First-principles data

Q: What does PBEsol give for TaSiC2 (space group P3m1) (+2% biaxial strain in the (0001) plane)?
A: The average DOS within approximately ±0.4 eV of the Fermi level is 0.287 states/eV per atom, the strain-induced change in total energy is 10.39 meV/atom and the average in-plane stress (tensile positive) is 7.157 GPa.